DFT results

Compound & Case & Theory & Remark & Result \\
\hline
a-HfOF$_2$ & reaction Hf* + 4 F* + 4 HCl(g) → Hf vacancy + HfCl4(g) + 4 HF(g) at a top Hf atom (originally bonded to 6 F), surface unit cell of 1.39 nm² & HSE06-D3(BJ)//r2SCAN+rVV10 & r2SCAN+rVV10 missed its lab check on which materials etch; one site of one small amorphous model & overall reaction energy per atom removed 3.04 eV \\
third transition state in the aqueous cleavage of the Si-Ge bond of SiH2(GeH3)-GeH3 (a cluster model of SiGe) by OH⁻ with N(CH3)4⁺ & 3 further explicit waters, etchant at 1 mol/L, its parts already together, associative path; at this point: H transfer & B3LYP-D4/C-PCM & - & Si-Ge distance (bond to the leaving group) 4.148 Å; magnitude of the imaginary frequency 1348 cm-1 \\
amorphous In-Ga-Zn oxide (In:Ga:Zn = 5:1:6) & In atom (bonded to 6 O at 2.04 to 2.57 Å), defect-free, quenched sample 4 & r2SCAN with semicore states & such values missed their lab check, which had only other elements; a learned potential made the glass & quadrupole coupling C_Q of ¹¹⁵In -390 MHz \\
Langmuir–Hinshelwood step acac(a) + H$_2$O$_2$(a) → Hacac(a) + OOH(a) over Rh(111) & Hacac: acetylacetone (enol), acac: acetylacetonate & RPBE//rev-vdW-DF2 & not checked against measurements; a bond is so stretched that an adsorbate may be little more than its pieces & reaction energy (each species adsorbed separately) -0.04 eV \\
amorphous InGaZnO$_4$ surface bearing 6.9 OH groups per nm² & reaction [C4H9S]* + HfCl4 → Cl* + [C4H9S]HfCl3 at a full inhibitor layer of butanethiol (bound by BuSH + OH* → C4H9S* + H2O; 5.2 per nm²), 1.16 nm² surface unit cell & HSE06-D3(BJ)//r2SCAN+rVV10 & not checked against measurements; one patch of a glass that a learned potential made; the separated products may be too high; the slab has a lower form & reaction energy (from the separated reactants to the separated products) 0.41 eV \\
amorphous In-Ga-Zn-O (In:Ga:Zn = 1:2:1) & O atom (bonded to 3 In and 1 Zn; 3.37 Å from the defect) at an O vacancy (charge +2; the missing O was bonded to 2 In and 1 Ga; nearest metals In at 2.4 Å, Ga at 2.6 Å, Ga at 2.8 Å, In at 3.0 Å and Ga at 3.2 Å) & r²SCAN & such values missed their lab check; a learned potential made the glass & quadrupole coupling C_Q of ¹⁷O -3.70 MHz; field-gradient asymmetry η 0.22 \\
SiO$_2$(101) (α-cristobalite, single SiOH: 4.9 nm⁻²) & O atom (in H3OSi; bonded to H and Si; accepting an H bond from O, donating an H bond to O) of the adsorbed product of the step O-SiH2I* + H2O → O-SiH2(OH)* + HI (earlier: SiH2I2 binds at O-H and loses I as HI), surface coverage 0.61 nm⁻² & PBEsol ΔSCF on r2SCAN+rVV10 geometries & its lab check passed, but had no case like this; the product may have lower forms & core-level O 1s binding energy (from the vacuum level of the adsorbate-free surface, calibrated to one measured line) 538.40 eV; core-level O 1s binding-energy shift (relative to the substrate's own line) 0.46 eV \\
the reaction Ta(N(CH3)2)(NH2)* → Ta(NH2)* + N(CH3)2* on N-terminated ε-TaN(10-11) & - & r2SCAN+rVV10//rev-vdW-DF2 & this method puts whole depositions too far uphill & reaction energy (each species adsorbed separately) 0.15 eV \\